Relaxed structures from a DFT study of Ge on Si's site next to Te on Si's site in Si (Fd-3m)

They can include metastable forms and reference structures, such as a clean host or a free molecule. Learned potentials proposed many of the starting structures, and made any amorphous part.

A periodic cell (GeSi214Te), relaxed in HSE06:
216
Lattice="16.3327 0 0 0 0 16.3327 0 -16.3327 0" pbc="T T T"
Si 6.131 -15.65 0.685
Si 11.566 -15.651 0.684
Si 0.682 -15.65 0.684
Si 3.404 -12.929 0.681
Si 8.847 -12.929 0.68
Si 14.29 -12.927 0.684
Si 0.682 -10.203 0.685
Si 6.125 -10.208 0.68
Si 11.568 -10.207 0.68
Si 3.404 -7.486 0.68
Si 8.847 -7.485 0.68
Si 14.289 -7.491 0.685
Si 0.681 -4.766 0.684
Si 6.125 -4.765 0.68
Si 11.568 -4.764 0.681
Si 3.406 -2.042 0.684
Si 8.842 -2.043 0.685
Si 14.289 -2.043 0.684
Si 4.766 -14.289 2.04
Si 10.207 -14.289 2.042
Si 15.652 -14.289 2.041
Si 2.043 -11.566 2.04
Si 7.486 -11.568 2.041
Si 12.929 -11.567 2.042
Si 4.764 -8.846 2.041
Si 10.208 -8.847 2.041
Si 15.652 -8.849 2.039
Si 2.043 -6.126 2.041
Si 7.486 -6.125 2.041
Si 12.929 -6.126 2.04
Si 4.766 -3.404 2.041
Si 10.205 -3.404 2.04
Si 15.652 -3.404 2.041
Si 2.043 -0.68 2.041
Si 7.488 -0.68 2.039
Si 12.928 -0.68 2.041
Si 3.406 -15.651 3.397
Si 8.841 -15.65 3.396
Si 14.289 -15.65 3.398
Si 0.681 -12.924 3.395
Si 6.125 -12.929 3.402
Si 11.568 -12.929 3.401
Si 3.404 -10.207 3.402
Si 8.847 -10.208 3.402
Si 14.289 -10.202 3.396
Si 0.683 -7.496 3.391
Si 6.124 -7.485 3.403
Si 11.568 -7.486 3.402
Si 3.403 -4.764 3.401
Si 8.847 -4.765 3.402
Si 14.29 -4.767 3.397
Si 0.683 -2.043 3.396
Si 6.136 -2.043 3.391
Si 11.563 -2.042 3.395
Si 15.65 -6.145 4.743
Si 4.784 -0.678 4.743
Si 2.046 -14.282 4.752
Si 7.487 -14.289 4.761
Si 12.93 -14.291 4.761
Si 4.765 -11.568 4.762
Si 10.209 -11.569 4.764
Si 15.654 -11.557 4.751
Si 2.043 -8.847 4.761
Si 7.486 -8.846 4.763
Si 12.929 -8.847 4.761
Si 4.763 -6.124 4.764
Si 10.207 -6.126 4.762
Si 2.041 -3.401 4.76
Si 7.486 -3.404 4.761
Si 12.921 -3.407 4.752
Si 10.196 -0.682 4.751
Si 15.653 -0.681 4.754
Si 6.13 -15.651 6.121
Si 0.682 -15.64 6.104
Si 11.552 -15.647 6.108
Si 3.403 -12.929 6.124
Si 8.846 -12.929 6.123
Si 14.286 -12.913 6.108
Si 0.681 -10.204 6.121
Si 6.125 -10.207 6.123
Si 11.568 -10.206 6.123
Si 3.403 -7.487 6.124
Si 8.847 -7.486 6.123
Si 14.29 -7.491 6.121
Si 0.684 -4.79 6.097
Si 6.127 -4.764 6.124
Si 11.568 -4.763 6.124
Si 3.43 -2.045 6.097
Si 8.843 -2.042 6.121
Si 14.279 -2.042 6.104
Si 15.672 -14.252 7.449
Si 15.6 -3.47 7.418
Si 12.892 -0.7 7.449
Si 2.109 -0.628 7.418
Si 4.775 -14.282 7.481
Si 10.205 -14.29 7.486
Si 2.046 -11.562 7.482
Si 7.488 -11.566 7.484
Si 12.93 -11.566 7.486
Si 4.766 -8.847 7.484
Si 10.205 -8.848 7.484
Si 15.652 -8.847 7.484
Si 2.041 -6.128 7.486
Si 7.486 -6.126 7.484
Si 12.921 -6.136 7.481
Si 4.767 -3.401 7.486
Si 10.201 -3.406 7.482
Si 7.486 -0.68 7.484
Ge 0.897 -2.257 8.631
Si 14.112 -15.472 8.677
Si 3.423 -15.64 8.845
Si 8.843 -15.65 8.845
Si 0.683 -12.917 8.844
Si 6.132 -12.924 8.846
Si 11.549 -12.91 8.842
Si 3.406 -10.204 8.846
Si 8.842 -10.202 8.845
Si 14.289 -10.204 8.845
Si 0.683 -7.491 8.844
Si 6.136 -7.496 8.844
Si 11.563 -7.493 8.846
Si 3.43 -4.79 8.843
Si 8.843 -4.766 8.846
Si 14.279 -4.784 8.845
Si 6.131 -2.043 8.844
Si 11.556 -2.044 8.844
Si 2.078 -14.253 10.187
Si 7.486 -14.289 10.208
Si 12.887 -14.248 10.23
Si 4.776 -11.557 10.206
Si 10.195 -11.555 10.21
Si 15.652 -11.561 10.208
Si 2.043 -8.847 10.208
Si 7.488 -8.849 10.208
Si 12.928 -8.847 10.208
Si 4.784 -6.145 10.21
Si 10.196 -6.136 10.206
Si 15.653 -6.134 10.207
Si 7.486 -3.404 10.208
Si 12.892 -3.438 10.187
Si 4.773 -0.681 10.207
Si 10.2 -0.68 10.208
Te 15.64 -0.668 10.22
Si 2.109 -3.47 10.26
Si 6.129 -15.65 11.57
Si 11.555 -15.648 11.572
Si 3.419 -12.913 11.574
Si 8.843 -12.927 11.569
Si 14.287 -12.916 11.572
Si 0.682 -10.204 11.571
Si 6.131 -10.202 11.57
Si 11.566 -10.203 11.569
Si 3.406 -7.491 11.57
Si 8.842 -7.491 11.57
Si 14.289 -7.49 11.57
Si 0.682 -4.784 11.58
Si 6.13 -4.767 11.57
Si 11.552 -4.78 11.574
Si 3.423 -2.042 11.58
Si 8.843 -2.043 11.571
Si 0.85 -15.473 11.748
Si 14.112 -2.21 11.748
Si 4.766 -14.291 12.929
Si 10.201 -14.286 12.934
Si 2.041 -11.566 12.93
Si 7.486 -11.567 12.931
Si 12.926 -11.561 12.934
Si 4.766 -8.847 12.931
Si 10.207 -8.846 12.931
Si 15.652 -8.847 12.931
Si 2.046 -6.136 12.939
Si 7.487 -6.126 12.931
Si 12.93 -6.127 12.929
Si 4.775 -3.407 12.939
Si 10.205 -3.402 12.93
Si 7.486 -0.68 12.931
Si 15.629 -14.248 12.972
Si 15.673 -3.438 12.968
Si 2.078 -0.701 12.968
Si 12.887 -0.657 12.972
Si 8.843 -15.651 14.294
Si 3.419 -15.647 14.308
Si 14.287 -15.648 14.304
Si 0.685 -12.91 14.31
Si 6.126 -12.929 14.291
Si 11.569 -12.93 14.291
Si 3.404 -10.206 14.292
Si 8.847 -10.207 14.292
Si 14.29 -10.203 14.294
Si 0.681 -7.493 14.297
Si 6.125 -7.486 14.292
Si 11.568 -7.487 14.291
Si 3.403 -4.763 14.292
Si 8.846 -4.764 14.292
Si 14.286 -4.78 14.308
Si 0.683 -2.044 14.304
Si 6.132 -2.042 14.296
Si 11.549 -2.046 14.31
Si 2.041 -14.29 15.655
Si 7.486 -14.289 15.653
Si 12.926 -14.286 15.659
Si 4.763 -11.569 15.651
Si 10.207 -11.568 15.652
Si 15.65 -11.556 15.665
Si 2.043 -8.848 15.655
Si 7.486 -8.847 15.652
Si 12.929 -8.846 15.653
Si 4.765 -6.126 15.653
Si 10.209 -6.124 15.651
Si 15.654 -6.137 15.664
Si 2.046 -3.406 15.659
Si 7.488 -3.404 15.655
Si 12.93 -3.402 15.655
Si 4.776 -0.682 15.664
Si 10.195 -0.678 15.665
Si 15.652 -0.68 15.66
